Computed values

cubic Lu3InO6 [#206] / r2SCAN meta-GGA / volume: 13.7 Å³ per atom
BaCd2Sb2 [Pnma] / r2SCAN meta-GGA / volume: 32.1 Å³ per atom
orthorhombic Cs4Zn5BeTe8 [#23] / Meep, on r2SCAN with the gap of HSE06 / wire-grid extinction ratio at 248 nm: 54.5 dB / wire-grid transmittance at 248 nm: 41 %
trigonal Ba6Gd2Te3O18 [#147] / r2SCAN meta-GGA (remark: the magnetic order is undecided) / largest atomic moment: 6.82 μB / magnetisation: 0.00 T / lead of parallel spins over the best other order: 0.0 meV per magnetic atom
Tl2InGaTe4 [I-42m] / r2SCAN+rVV10 / volume: 31.8 Å³ per atom
orthorhombic InAs (indium arsenide) [#58] / r2SCAN+rVV10 / density: 5.61 g/cm³ / cohesive energy: 3.14 eV/atom [experiment: InAs (F-43m): density = 5.68 g/cm³ (300 K); InAs (zinc blende, F-43m): cohesive energy = 549 kJ/mol]
monoclinic Sr2BiScO6 [#14], (001) face / r2SCAN meta-GGA / surface energy: 1.13 J/m²
half-Heusler TiCoAs, temperature: 300, bands: hse06, carriers: holes, doping: 19 / strained cells' levels (r2SCAN, without spin-orbit coupling) / holes' deformation potential: 1.4 eV